## Mg impurity in the coherent twin boundary (Σ3 [1-10](111) symmetric tilt) of FCC Cu, with 1.51 solute atoms per square nanometre
r²SCAN results
remark: this method missed its lab check; the solute's site lies off the boundary plane
energy change on moving the solute from its most stable bulk Cu site to the most stable segregation site (negative if bound): 0.00 eV

## Ag diffusion along the coincidence interface of Cu(111) with N-terminated WC-type TaN(0001), matched at 4:3 surface cells, rotated by 30°, TaN strained by -0.6% and -0.6%
GGA-PBEsol results
remark: the same calculation in r2SCAN missed its lab check; an idealized interface
segregation energy relative to the most stable site in bulk Cu (negative = favourable): -0.06 eV